According to r2SCAN, Cr5SiB2 (I4/mcm) has a ⟨q_Bader⟩(Cr) of 0.66 e, a ⟨q_Bader⟩(Si) of -1.08 e and a ⟨q_Bader⟩(B) of -1.12 e. At the r2SCAN level, FeCoB (Pnma, No. 62) shows a principal component of the electric field gradient at the iron site of 1.70 ×10²¹ V/m², an EFG asymmetry parameter η at the Fe site of 0.54, a principal component of the electric field gradient at the cobalt site of 2.22 ×10²¹ V/m², an EFG asymmetry parameter η at the Co site of 0.26, a magnitude of the Co quadrupole coupling constant of 22.5 MHz and a position of the highest-frequency peak in the cobalt NQR spectrum of 4.80 MHz. At the r2SCAN level, BaCa₂In₆O₁₂ (P6̄, No. 174) shows a volume per atom of 13.2 Å³/atom. According to HSE06, Cu₆SnWSe₈ (F4̄3m, No. 216) has a theoretical band gap including spin-orbit coupling of 0.99 eV. At the r2SCAN+rVV10 level, RbLiNpSe₃ (P2₁/m, No. 11) shows a hole effective mass along the b axis of 1.5 m_e and an effective hole mass mh parallel to [101] of 1.9 m_e. According to r2SCAN, Ca₃Sn₂N₂ (P2₁/m, No. 11) has a R(450 nm) of 34 %, a R(550 nm) of 36 %, a R(633 nm) of 35 % and a R(650 nm) of 34 %. According to r2SCAN, SrPd₄GaSn₂ (R3̄m, No. 166) has an average Bader volume of Sr of 20.2 Å3, an average Bader volume of Pd of 21.2 Å3, an average Bader volume of Ga of 12.0 Å3 and an average Bader volume of Sn of 22.4 Å3. According to r2SCAN+rVV10, ordered Mg₀.₂₅Cd₀.₇₅Te (P4̄3m, No. 215) has a hull distance of 2 meV per atom, a cohesive energy per atom of 2.62 eV atom⁻¹, a density of 5.28 g/cm³ and an energy of formation including the spin-orbit interaction of -0.634 eV atom⁻¹.